amorphous InGaZnO4, O atom (bonded to 1 In and 2 Ga; 3.51 Å from the defect) at interstitial H (charge -1; as a hydroxyl; nearest metals Ga at 2.6 Å, Zn at 2.6 Å, Zn at 2.8 Å, In at 2.9 Å and In at 3.1 Å) by DFT-r2SCAN (remark: not checked against measurements; a learned potential made the glass; metals trap two of the electrons, and in HSE06 such forms are almost never as stable as charge +1; without the cell's charged background, about 0.2 eV higher per unit of positive charge; with the core hole its sign may differ) => initial-state ΔBE(O 1s) vs. the O mean in the defect-free film -0.26 eV, initial-state O 1s core-level shift (CLS) from the same atom's binding energy in the pristine structure 0.02 eV